r2SCAN+rVV10 run on amorphous SiO2 functionalized with 4.1 Si-CH3 groups per square nanometer, reaction Mo(CO)6 → Mo(CO)5* + CO, 1.45 nm² surface unit cell (remark: one patch of a glass that a learned potential made; the slab may have a lower form) finished: Mo–O separation at the saddle point for the bond that forms = 2.89 Å, Mo–C separation at the saddle point for the bond that breaks = 3.12 Å, lower bound for the imaginary normal-mode frequency of the first-order saddle point = 86 cm-1, zero-point energy of the transition state less that of the separated reactants = -0.03 eV